Computed values

crystal; symmetry; system; method; result; measured
lautite (CuAsS); Pnma; (301) surface; DFT-r2SCAN; surface formation energy 0.44 J/m2; -
AlAsSiTe; F-43m, no. 216; -; DFT-HSE06; mean atomic volume 47.7 Å3/atom; -
Al2MnNi; P4/mmm, no. 123; -; DFT-r2SCAN; mean atomic volume 12.8 Å3/atom; -
Co3CuNi4; R-3m, no. 166; (01-18) face; DFT-r2SCAN; surface formation energy 2.14 J/m2; -
Sc6Si; P63/mmc, no. 194; -; DFT-r2SCAN; formation energy per atom -0.19 eV per atom; -
Ti3S4F; P-3c1; -; r²SCAN+rVV10; mean atomic volume 16.9 Å3/atom; -
S2SeTi2; I4/mmm, no. 139; -; r²SCAN+rVV10; "largest atom-resolved magnetic moment 0.56 μB; saturation magnetization 0.00 T; absolute DOS spin polarization at EF 0.00 %; energy change from FM to the most stable non-FM ordering -23 meV per magnetic atom"; -
Sm2Pt9Al14; I4/mmm; -; DFT-PBEsol; "shear modulus G 38 GPa; tensile modulus 104 GPa"; -
NaCaMgAlSi4O12; C2; (13-1) surface; DFT-r2SCAN; surface formation energy 1.36 J/m2; -
BaMg2Sb2; P-3m1; -; diffusion Monte Carlo on cohesion (with LDA's fixed nodes); diffusion Monte Carlo cohesive energy 2.97 eV per atom; -
α-FeSi2; -; -; DFT-r2SCAN; formation energy per atom -0.21 eV per atom; formation enthalpy = -77.8 kJ/mol (tetragonal)
Co2CuGe3; P21; -; DFT-r2SCAN; "largest atom-resolved magnetic moment 1.00 μB; saturation magnetization 0.00 T; absolute DOS spin polarization at EF 27 %; energy change from FM to the most stable non-FM ordering -23 meV per magnetic atom"; -